Simulation summary

With RPBE//rev-vdW-DF2, we obtain for the reaction Ru(C2H5)Cp(CO)* → Ru(C2H5)(Cp)* + CO* on Ru(10-11) (remark: a bond is so stretched that an adsorbate may be little more than its pieces; the barrier may be far too high, as the path may not begin at the reactant's lowest pose; the path may not begin at the reactant's pose) an activation energy from the adsorbed reactant of 0.61 eV.
Calculations on CHCCHCH(C)O* → CHCCH* + CCHO* on Mo(111) with r2SCAN+rVV10//rev-vdW-DF2 (remark: the same calculation in rev-vdW-DF2 missed its lab check) yield an activation energy from the adsorbed reactant of 0.61 eV.
With r2SCAN+rVV10//rev-vdW-DF2, we obtain for the reaction Rh(cyclo[CH2CHCHCHCHCH])(MeCp)* → Rh(MeCp)* + cyclo[CH2CHCHCHCHCH]* on Rh(111) (remark: the same calculation in rev-vdW-DF2 missed its lab check; the barrier may be too low, as DFT didn't follow the whole path; the barrier may be far too high, as the path may not begin at the reactant's lowest pose; the slab's lower magnetic state isn't used) an activation energy from the adsorbed reactant of 0.67 eV.